DFT results

learned potential, on a structure that it relaxed and DFT didn't gives the (001) surface of MgMn2O4 (I41/amd) an oxygen adsorption energy predicted by a machine-learning interatomic potential on a structure optimised by the potential rather than by DFT of 3.16 eV, a chlorine adsorption energy predicted by a machine-learning interatomic potential on a structure optimised by the potential rather than by DFT of 0.40 eV and a ΔE_O* − ΔE_Cl* (ML potential, geometry relaxed by the same potential and not by DFT) of 2.77 eV.
learned potential, on a structure that it relaxed and DFT didn't predicts that Pd₄TiZn₃(1 1 4) surface (I4/mmm) (slab: large) has an oxygen adsorption energy predicted by a machine-learning interatomic potential on a structure optimised by the potential rather than by DFT of -0.94 eV, a MLIP adsorption energy of CO at the MLIP-relaxed geometry, without DFT relaxation of -1.03 eV and a machine-learning force field (MLFF) ΔE_ads(O) − ΔE_ads(CO) after MLFF relaxation with no DFT refinement of 0.10 eV.
learned potential, on a structure that it relaxed and DFT didn't gives InPt₂Te₃(0001) surface (P-3m1) (slab: large) an oxygen adsorption energy predicted by a machine-learning interatomic potential on a structure optimised by the potential rather than by DFT of 2.163 eV.
learned potential, on a structure that it relaxed and DFT didn't predicts that Fe₄MnSi₂V(11-20) surface (R-3m) (slab: large) has an oxygen adsorption energy predicted by a machine-learning interatomic potential on a structure optimised by the potential rather than by DFT of -1.387 eV.